DFT results

Formula, System, Functional, Smallest-magnitude principal value of the ¹³C hyperfine tensor [MHz], ¹³C hyperfine tensor eigenvalue with the second-largest absolute value [MHz], Largest-magnitude principal value of the ¹³C hyperfine tensor [MHz], Core-polarization contribution to the ¹³C isotropic hyperfine coupling constant [MHz]
4H-silicon carbide, "H–C complex (H_i–C_i), 4H polytype, charge 0, spin 1/2, about Cs symmetry, nucleus: C with 4 Si at 1.88 to 1.91 Å, 3.01 Å from the atom with the most spin, mean of 2 alike", HSE06, 16.3, 16.4, 21.7, -1.18